Simulation summary

Crystal  Space group  Case  Theory  Remark  Surface energy [J m⁻²]
Ba16TiOsW6O40  Cm  (001) surface  r²SCAN  may be polar  0.56
CsGe  P-43n  (110) surface  r²SCAN  -  0.25
ScTaMnCo3  R3m  (01-12) surface  r²SCAN  -  2.26
PbHf3N2  P63/mmc  (10-12) surface  r²SCAN  -  1.35
Zr24O7N20  P-31m  (0001) surface  r²SCAN  -  0.13
Hf2Zr5InC6Sb  P3m1  (0001) surface  r²SCAN  -  0.21
LiTi3S6  P-3m1  (0001) surface  r2SCAN+rVV10  -  0.19
GaSCl  P3m1  (0001) surface  r2SCAN+D4  -  0.18
Mg3Zn12GeF32  C2  (110) surface  r2SCAN+rVV10  -  0.66
Tl2WO6  P321  (20-21) surface  r²SCAN  -  0.80
Mg3N6Te2  R-3  (11-26) surface  r2SCAN+rVV10  -  0.75
Y2GaSn  P21/m  (20-1) surface  r²SCAN  -  1.13